DFT results

the Σ35 (513)[11-2] symmetric tilt grain boundary in diamond-cubic Ge was studied in r2SCAN meta-GGA, where its nearest-neighbor Ge-Ge distance equals 2.42 Å.